r2SCAN on a learned potential's geometries gives an extra Cl atom in amorphous W36Si14N50 (mean over cells) (remark: a learned potential made the glass; too high, as those sites weren't relaxed in DFT) a median ΔE$_{site}$ of the other sites above the global-minimum site of 4.88 eV.